First-principles data

[PET-MAD-S 1.6 (machine-learned potential)] PtHfGe₂ (Pmn2₁, No. 31), (100)-oriented surface, d_slab = 5.7 Å: surface energy = 1.45 J/m²